Q: What does DD-RSH-CAM give for a Si$_{\mathrm{O}}$ center in ferroelectric lithium metatantalate [R3c]?
A: The (4+/2+) transition level above the valence band is 5.23 eV, the (4+/2+) transition level below the conduction band is 1.39 eV, the (2+/0) transition level above the valence band is 5.50 eV, the (2+/0) transition level below the conduction band is 1.13 eV, the (0/2-) transition level above the valence band is 5.59 eV and the (0/2-) transition level below the conduction band is 1.03 eV.

Task: estimate the ωB97M-V//ωB97X-D3(BJ) result for the gas-phase dissociative electron attachment e⁻ + BCl2(OtBu) → BCl(OtBu)⁻ (as loosely held pieces) + Cl (remark: not checked against measurements).
Answer: thermodynamic threshold (T = 0 K) 3.75 eV